YbFCl (space group P4/nmm), at 6 GPa by HSE06 hybrid DFT (remark: doubtful: two programs disagree under PBEsol; 4f levels left out) => calculated smallest direct gap 7.130 eV
Sc2GeI2 (space group R-3m) by HSE06+D3(BJ) => calculated smallest direct gap 1.193 eV
La2GeCl2 (space group R-3m), +0.8% biaxial strain in the (0001) plane by HSE06+D3 => volume 31.5 Å³/atom
Sb2SnTeSe4 (space group P1) by DFT (PBEsol) => hole mass (harmonic mean over directions) 0.508 m_e